First-principles data

Compound  Symmetry  Case  Functional  Remark  Surface energy [J/m²]
(11-20)-oriented ordered MgS0.5Te0.5 surface  R3m  10.6 Å thick layer  PET-MAD-S 1.6+D3(BJ) (machine-learned potential)  -  0.49
(001)-oriented Ti2TaW2Mo4 surface  C2/m  13.4 Å thick layer  HSE12s  doubtful: it includes the strain energy of another functional's geometry  2.87
Pt2Ni5Ga2  C2/m  (110) surface, 13.5 Å film  DFT (r2SCAN)  -  2.17
Sc4Te4Se  C2/m  (110) surface, 15.1 Å film  SG4  doubtful: it includes the strain energy of another functional's geometry  1.00
(11-20)-oriented CoCuAl3 surface  R3m  8.2 Å thick layer  EAM (force field)  -  1.29
(100)-oriented LuVO3 surface  Pnma  5.5 Å thick layer  DFT (r2SCAN)  -  1.61
(100)-oriented Pd3InSn2 surface  Cmcm  12.2 Å thick layer  HISS  doubtful: it includes the strain energy of another functional's geometry  1.10
(0001)-oriented NpPd3 surface  P63/mmc  21.3 Å thick layer  DFT (LDA)  doubtful: it includes the strain energy of another functional's geometry  1.71
(100)-oriented Ag2CuPS4 surface  I-4  5.5 Å thick layer  DFT (r2SCAN)  -  0.42
(110)-oriented MgAg2Cu surface  Fm-3m  11.1 Å thick layer  MACE-MPA-0 (machine-learned potential)  -  0.82
(11-20)-oriented Ni2AuSn2 surface  P3m1  6.4 Å thick layer  SevenNet-0 (machine-learned potential)  -  0.75
HfGe  Cmcm  (100) surface, 9.3 Å film  MACE-MPA-0 (machine-learned potential)  -  1.89
(11-20)-oriented IrCo3Ni2 surface  P3m1  6.4 Å thick layer  HISS  doubtful: it includes the strain energy of another functional's geometry  1.57
Ca6Mg2N  Fm-3m  (111) surface, 11.8 Å film  DFT (r2SCAN)  -  0.60
MoPt5  P-62m  (10-10) surface, 4.1 Å film  MEAM (force field)  -  2.53
(110)-oriented Cu2HgGeSe2Te2 surface  Fmm2  14.9 Å thick layer  r2SCAN+SOC  doubtful: it includes the strain energy of another functional's geometry  0.45